Within RPBE//rev-vdW-DF2, atomic Si adsorbed on Si-terminated CoSi2(111) precovered with 16.1 Si per nm² (supercell area of 1.49 nm²) (remark: the same calculation in rev-vdW-DF2 missed its lab check on clean surfaces) is found to have a ΔE_f [SiH4(g)/H2(g) reference] of 0.42 eV.
Within HSE06-D3(BJ)//r²SCAN+rVV10, the etch step (*N)2(*NH)HfF + H2O(g) → (*N)2HfF(OH)···*NH2 (H2O adding across the Hf-N back bond (to *NH); Hf in place of the reacting Si atom; the site also has a dative bond to *NH) on β-phase Si3N4 (0001) surface functionalized with NH2 at 6.0 groups/nm² and NH at 6.0 groups/nm² (cell area 1.50 nm²) (remark: not checked against measurements) is found to have an initial-state adsorption energy E_ad (negative for binding) of -0.67 eV and a ΔE_rxn from isolated reactants to product of -0.94 eV.
hydrogen interstitial defect in a-In-Ga-O, In/Ga = 1/1 (Fermi level at the conduction band edge, relative to ½H2) was studied in r²SCAN (remark: a learned potential made the glass; not checked against measurements), where its σ of the defect formation energy E^f over all sampled sites for q = +1 equals 0.24 eV and its standard deviation σ of the site-resolved formation energies at charge -1 (hydridic H only at charge -1) equals 0.25 eV.
Within ωB97M-V//ωB97X-D3(BJ), the metathesis reaction SiHCl3 + AlH(CH3)2 → SiH2Cl2 + Al(CH3)2Cl in the gas phase (remark: not checked against measurements) is found to have a reaction enthalpy ΔH_r (298 K) of -77.6 kJ mol⁻¹, a reaction Gibbs energy Δ_rG at 100 °C and 1 bar of -79.4 kJ mol⁻¹, a reaction Gibbs energy Δ_rG at 200 °C and 1 bar of -79.7 kJ mol⁻¹, a reaction Gibbs energy Δ_rG at 300 °C and 1 bar of -80.0 kJ mol⁻¹ and a reaction Gibbs energy Δ_rG at 400 °C and 1 bar of -80.2 kJ mol⁻¹.
a pair of neutral Sr and Re atoms in vacuum (lowest state found, referenced to the free atoms) was studied in scalar-relativistic Hartree-Fock (remark: not checked against measurements; lacks spin-orbit coupling, which matters here), where its interaction energy at a separation of 1.1 Å equals 150.7 eV, its interaction energy at a separation of 1.2 Å equals 98.25 eV, its interaction energy at a separation of 1.3 Å equals 65.25 eV, its interaction energy at a separation of 1.4 Å equals 43.56 eV, its interaction energy at a separation of 1.5 Å equals 29.54 eV and its interaction energy at a separation of 1.6 Å equals 20.52 eV.
Within ωB97M-V//ωB97X-D3(BJ), the gas-phase ligand exchange Rh(C2H4)2(acac) + AlH3 → RhH(C2H4)2 + AlH2(acac) (acac: acetylacetonate) (remark: not checked against measurements) is found to have an enthalpy change at 298 K from the separated reactants to the singlet activated complex of step 2 of 2 of -154.9 kJ mol⁻¹.
The etch step *NiBr + *Br → NiBr2(g) (the Ni is an adatom, and takes Br from the terrace) on NiAl(110) at a terrace Br density of 1.1 per nm² (0.92 nm² supercell) was studied in transition-state theory on rev-vdW-DF2//r²SCAN+rVV10 (remark: not checked against measurements; the products lie above the transition state), where its lg(k/s⁻¹) for passage over the barrier at 25 °C equals 10.3, its lg(k/s⁻¹) for passage over the barrier at 250 °C equals 11.3 and its lg(k/s⁻¹) for passage over the barrier at 600 °C equals 11.8.
the Σ9 (221)[1-10] symmetric tilt grain boundary in diamond-cubic Ge was studied in r²SCAN (remark: not checked against measurements), where its σ_GB (grain boundary energy) equals 0.194 J m⁻² and its boundary excess volume V_xs per unit area equals 0.08 Å.